DFT results

[DFT-HSE06] MnFe₃CoNi in P4mm, #99, (1 1 0)-oriented surface, film 3.5 angstroms in thickness: WF = 4.4 eV
[DFT-HSE06] L12 TiPd3 in Pm-3m, (311) surface, 7.0 Å film: WF = 4.4 eV
[rMS-RPBEl] Mn2FeGa, (110) film, about 8 Å thick, with Sn for the outermost Ga (remark: doubtful): WF = 4.3 eV
[DFT-PBEsol] CaPtGe in P2₁/c, #14, (0 0 1)-oriented surface, film 3.5 angstroms in thickness: WF = 3.5 eV
[WC] Sc₃Pt₂ in P-3m1, #164, (10-10)-oriented surface, film 15.7 angstroms in thickness: WF = 3.8 eV
[DFT-r2SCAN] MnFe₅Ni₆ in C2/m, #12, (1 0 0)-oriented surface, film 12.2 angstroms in thickness (remark: doubtful: this method may have relaxed the cell to another structure than the given one): WF = 4.8 eV
[DFT-HSE06] AuAg₃In in R3m, #160, (11-20)-oriented surface, film 8.9 angstroms in thickness: WF = 4.1 eV
[r2SCAN+SOC] TaPd in P4/mmm, #123, (1 0 1)-oriented surface, film 11.5 angstroms in thickness: WF = 4.7 eV